r²SCAN run on orthorhombic C3 Sc1 Ta2 (space group Immm) finished: energy of formation = -0.83 eV per atom
r²SCAN run on trigonal Ru3 Sb1 Ti2 (space group P-3m1) finished: largest atomic moment = 0.33 μB, magnetisation = 0.10 T, size of the spin polarisation at Fermi level = 61 %, lead of parallel spins over the best other order = 5 meV per magnetic atom
r²SCAN run on LaBi7Sc7SbO24 (space group R3) finished: energy of formation = -2.51 eV per atom
r²SCAN run on triclinic Ga1 Mn1 O3 (space group P-1) finished: shear modulus = 89 GPa, Young's modulus = 232 GPa